Within PBEsol+D3(BJ), rhombohedral CaSrRbO6I [R3] (external pressure of 10 GPa) is found to have a cell volume per atom of 13.8 Å3/atom.
Within DFT (PBEsol), monoclinic Zn4MgSe3Te2 [Cm] (-2% equibiaxial strain in (001)) is found to have a cell volume per atom of 24.8 Å3/atom.
HfVGe [P4/nmm] was studied in PET-OMat-S (machine-learned potential), where its cell volume per atom equals 16.6 Å3/atom.
monoclinic InSbS3 [C2/m] was studied in DFT-LDA, where its cell volume per atom equals 23.2 Å3/atom.
tetragonal Y3Ir2Zn intermetallic [P4/mmm] was studied in r2SCAN+D3(BJ)-ATM, where its cell volume per atom equals 20.5 Å3/atom.
Within HSEsol, Ag2AsS3 [Imm2] (remark: doubtful: it relaxed to a cell whose proportions differ from the given one's by over 8%) is found to have a cell volume per atom of 22.0 Å3/atom.
rhombohedral AsP3 [R3] was studied in DFT (r2SCAN), where its cell volume per atom equals 20.6 Å3/atom.
Within DFT (PBEsol), monoclinic AgCuMg2Cs2Se4 [C2/m] is found to have a cell volume per atom of 28.4 Å3/atom.
tetragonal HfInSe (hafnium indium selenide) [P4/nmm] was studied in vdW-DF3-opt2, where its cell volume per atom equals 21.1 Å3/atom.
rhombohedral MgCd4Te5 (magnesium cadmium telluride) [R3m] (+0.75% strain applied along the [1-100] axis) was studied in PET-MAD-S 1.6 (machine-learned potential), where its cell volume per atom equals 35.0 Å3/atom.
monoclinic MgZn4Al2 intermetallic [C2/m] was studied in DFT (r2SCAN), where its cell volume per atom equals 16.0 Å3/atom.
tetragonal VFe2ScN (vanadium iron scandium nitride) [P4/mmm] was studied in DFT (r2SCAN), where its cell volume per atom equals 12.3 Å3/atom.